Computed values

[r²SCAN] amorphous InGaZnO4 quenched at 3 K/ps, Zn atom (bonded to 4 O; 3.39 Å from the defect) at interstitial H (charge -1; as H on metal; nearest metals Zn at 1.6 Å, In at 1.8 Å, In at 3.4 Å, In at 3.4 Å and Zn at 3.4 Å) (remark: not checked against measurements; a learned potential made the glass; usually not the lowest form at this charge; includes a lasting rearrangement of the glass; without the cell's charged background, about 0.2 eV higher per unit of positive charge; with the core hole its sign may differ): initial-state Zn 1s binding-energy shift (relative to its element's mean in the defect-free film) = -0.30 eV, initial-state Zn 1s binding-energy shift (relative to the same atom without the defect) = -0.10 eV